[HSEsol] tetragonal Cu6TiGeSe8 (space group I-4m2, no. 119), Te_Se center (next to 3 Cu and 1 Ti), 1 in 16: electronic density of states near the Fermi level (within about 0.4 eV) = 0.455 states/eV per atom